the reaction cyclo[CCCH2CHCCHCHCH]* → cyclo[CCCHCHCCHCHCH]* + H* on Rh(100); rev-vdW-DF2 (remark: not checked against measurements); reaction energy (each species adsorbed separately) 0.09 eV
surface dissociation step Hf(NH2)I3* + * → Hf(NH)I3* + H* on Hf/N-terminated HfN(100); RPBE//rev-vdW-DF2 (remark: this method puts whole depositions too far uphill); reaction energy (each species adsorbed separately) -0.41 eV
HCOOH(ads) → CHOH(ads) + O(ads) on Ir(111) at a PF3 precoverage of 2.9 nm⁻², 1.03 nm² cell; RPBE//rev-vdW-DF2 (remark: not checked against measurements); reaction energy (each species adsorbed separately) 0.42 eV
reaction hfac* → CF3C(O)CC(CF3)O* + H* on Al/Cu-terminated η2-CuAl(001) (axes b < c < a), hfac: hexafluoroacetylacetonate; optB88-vdW//rev-vdW-DF2 (remark: not checked against measurements); reaction energy (each species adsorbed separately) 0.67 eV
Al–CH3CH(CH2)CH3 bond cleavage in Al(CH3CH(CH2)CH3)(CH3O)* to Al(CH3O)* + CH3CH(CH2)CH3* on the Al-terminated (110) surface of D023-ZrAl3; r2SCAN+rVV10//rev-vdW-DF2 (remark: this method puts whole depositions too far uphill); reaction energy (each species adsorbed separately) 0.77 eV
the reaction SiH3CH3* → SiH2CH3* + H* on Si-terminated NiSi2(111) precovered with 9.5 Cl per nm², 1.15 nm² cell; optB88-vdW//rev-vdW-DF2 (remark: not checked against measurements; the surface itself rearranges; the layer rearranges into a higher form than its reference, and a lower one may exist); reaction energy (each species adsorbed separately) 0.67 eV
dissociation of adsorbed H2 into 2 H adatoms on Mo(110) at an acetylacetonate coverage of 1.7 nm⁻², 1.75 nm² cell, acac: acetylacetonate; RPBE//rev-vdW-DF2 (remark: not checked against measurements; the search may have missed a lower arrangement of the layer); reaction energy (each species adsorbed separately) -1.19 eV
anatase TiO2(001) surface hydroxylated with 4.7 singly coordinated (terminal) OH per nm², reaction O-TiCl3* + O → O-TiOCl2* + Cl (ligand's substitution by a radical; following O-H* + TiCl4 → O-TiCl3* + HCl; the grafted Ti is bonded to one O and one OH of the surface), 1.28 nm² cell; HSE06-D3(BJ)//r2SCAN+rVV10 (remark: not checked against measurements); reaction energy (from the separated reactants to the separated products) -0.11 eV
H transfer from adsorbed N(CH3)2 to the Mo/Si-terminated tetragonal MoSi2(110) surface to give CH3NCH2* and H*; r2SCAN+rVV10//rev-vdW-DF2 (remark: not checked against measurements); reaction energy (each species adsorbed separately) -0.47 eV
hydroxylated α-Al2O3(0001) (15.3 bridging OH nm⁻²), reaction O-H* + O-Al(OiPr)2* → (O)2Al(OiPr)* + iPrOH (later ligand exchange; following O-H* + Al(OiPr)3 → O-Al(OiPr)2* + iPrOH; the grafted Al is bonded to one O and two OH of the surface), 1.37 nm² cell; HSE06-D3(BJ)//r2SCAN+rVV10 (remark: not checked against measurements); reaction energy (to the separated products) 0.66 eV; reaction energy (to the separated products, at the best site found) 0.59 eV; reaction energy (to the adsorbed products, before desorption) -0.23 eV; desorption energy of the gaseous product 0.89 eV
otherwise adsorbate-free Si(001)(2×1) whose topmost atomic layer is Ge, reaction AsH* → As* + H* (decomposition of an adsorbed fragment; the group's H moves to a surface Ge atom that is two bonds from its site) bridging the two atoms of one dimer (Ge and Ge), 2.36 nm² cell; RPBE//r2SCAN+rVV10 (remark: not checked against measurements; the path was followed in a higher electronic state); reaction energy 0.47 eV
clean Ge(001)-(2×1) apart from the reaction site, reaction CH3* + H* → CH4(g) (recombinative desorption) at facing atoms of two dimer rows (Ge-CH3 and Ge-H), 2.56 nm² cell; RPBE//r2SCAN+rVV10 (remark: not checked against measurements); reaction energy (to the separated products) -0.13 eV; reaction energy (to the adsorbed products, before desorption) -0.03 eV; desorption energy of the gaseous product -0.10 eV